First-principles data

α-MnSe (Fm-3m) by hybrid DFT (HSE06) -> computed band gap 2.31 eV; vs measured: band gap = 2.5 eV (NaCl type)
K2Au intermetallic (Fm-3m) by DFT (r2SCAN) -> computed band gap 0.00 eV
MgCdZnAs2 (I41/acd) by hybrid DFT (HSE06) -> computed band gap 1.18 eV
AlS3O9Cl3 (P-3) by hybrid DFT (HSE06) -> computed band gap 6.28 eV